Simulation summary

Within LAK on r2SCAN geometries, an O atom (bonded to 2 Ga and 1 Zn at 1.83 to 1.94 Å) in reduced-density amorphous InGaZnO$_{4}$ (ρ = 5.24 g cm⁻³) (quenched structure 6, no defects) (remark: such values missed their lab check; a learned potential made the glass) is found to have a NQCC C_Q for ¹⁷O of 4.91 MHz.
Within HSE06-D3(BJ)//r2SCAN+rVV10, the reaction In(OCH3)2* + F* → In vacancy + InF(OCH3)2(g) at a top In atom (originally bonded to 6 F) on InF3(01-12) (1.17 nm² cell) (remark: not checked against measurements) is found to have an E$_{des}$(etch product) of 5.16 eV.
Within ωB97M-V/SMD//B3LYP-D4, the first transition state in the aqueous cleavage of the Si-O bond of Si(CH2SiH3)(OH)2-OSiH3 (a cluster model of a low-k film or a silane's monolayer) by HF (3 further explicit waters, etchant at 1 mol/L, associative path; at this point: Si-F forms and 2 H transfers) is found to have a Wiberg bond order between the central Si and the leaving O of 0.58, an IAO charge on the central Si atom of 1.79 e, a partial charge on the leaving oxygen from intrinsic atomic orbital analysis of -1.04 e and a Wiberg bond order of the Si–F bond being formed of 0.34.
Ti substituting for Ga in β-gallia (1×10²⁰ defects per cm³ on octahedral gallium sites, each of charge +1, ignoring scattering by free electrons and holes, mean over crystal directions) was studied in r2SCAN + T-matrix and Boltzmann transport (remark: this method missed its lab check on dopants that give free carriers; the defect's scattering is probably a little low; the change in the bonds probably reaches beyond the atoms calculated), where its phonon thermal conductivity at room temperature with mean free paths limited to 20 nm by boundary scattering equals 5.89 W m⁻¹ K⁻¹, its phonon thermal conductivity at room temperature with mean free paths limited to 100 nm by boundary scattering equals 9.69 W m⁻¹ K⁻¹ and its phonon thermal conductivity at room temperature with mean free paths limited to 1000 nm by boundary scattering equals 14.8 W m⁻¹ K⁻¹.